Simulation summary

With LDA, we obtain for Mo$_{3}$S$_{4}$Se$_{2}$ [P3m1, No. 156] (remark: doubtful: it includes the strain energy of another functional's geometry) an enthalpy of formation of -0.70 eV per atom.